Calculated properties

InGaZnO4 (P2/m), Hf on In's site next to interstitial O, Ga and Zn ordered in rows, charge 0, spin 1/2, on the In site with 6 O at a mean 2.19 Å, about Cs symmetry, nucleus: O with 1 O at 2.02 Å, 1 Zn at 2.07 Å, 1 Hf at 2.08 Å and 1 In at 2.08 Å, part of the defect and with the most spin, mean of 2 alike / PBEsol on HSE06 geometries (remark: this charge is never the stable one) / isotropic ¹⁷O hyperfine constant A_iso: -46.9 MHz / ¹⁷O axial hyperfine parameter b with A∥ = a + 2b: -73.8 MHz / ¹⁷O quadrupole coupling constant: -4.61 MHz / spin density integrated over the atom's Voronoi cell: 0.455 electrons